compound  symmetry  system  method  remark  result
hcp nickel  P6<sub>3</sub>/mmc  -  DFT-r2SCAN  without LO-TO splitting  highest Γ-point phonon frequency 287 cm-1
GaSe  P-6m2  Se 3d5/2 core level  DFT-HSE06  -  VBM-referenced binding energy (BE) 53.51 eV
monoclinic Mg<sub>2</sub>ZrO<sub>4</sub>  C2/m  electrons  HSE06 with spin–orbit coupling  -  Seebeck coefficient (1e+18 cm⁻³ doping, 300 K) -478 μV/K; Seebeck coefficient (1e+19 cm⁻³ doping, 300 K) -284 μV/K; Seebeck coefficient (1e+20 cm⁻³ doping, 300 K) -119 μV/K; Seebeck coefficient (1e+21 cm⁻³ doping, 300 K) -49 μV/K
K5Hf2F13  C2/m  -  DFT-r2SCAN  -  K phonon band center 142 cm-1; Hf phonon band center 167 cm-1; F phonon band center 283 cm-1
γ-eucryptite (LiAlSiO<sub>4</sub>)  -  -  DFT-r2SCAN  -  vibrational free energy at 50 K 94 meV per atom; vibrational free energy at 100 K 93 meV per atom; vibrational free energy at 200 K 88 meV per atom; vibrational free energy at 298 K 77 meV per atom; vibrational free energy at 600 K 13 meV per atom; vibrational free energy at 1000 K -124 meV per atom
trigonal Cs<sub>2</sub>HfF<sub>6</sub> (caesium hexafluorohafnate)  P-3m1  -  DFT-r2SCAN  -  highest infrared-active longitudinal optical mode frequency 532 cm-1
orthorhombic LiSrSb  Pnma  electrons  HSE06 with spin–orbit coupling  -  highest power factor normalised by the relaxation time at 300 K with a Seebeck coefficient of magnitude no less than 100 microvolts per K 7.7 ×10¹⁰ W/(m K² s)
hexagonal Sr<sub>2</sub>Mg<sub>17</sub>  P6<sub>3</sub>/mmc  T = 600 K  DFT-r2SCAN  -  frequency at which the normalised accumulated lattice thermal conductivity reaches 50% 48 cm-1; frequency at which the normalised accumulated lattice thermal conductivity reaches 90% 152 cm-1